DFT results

Q: What does PBE+U give for calcite-type CrBO$_{3}$?
A: The calculated largest eigenvalue gap in the neighborhood of the Fermi level is 2.584 eV and the calculated HOMO-LUMO energy gap ΔE$_{HL}$ is 2.584 eV.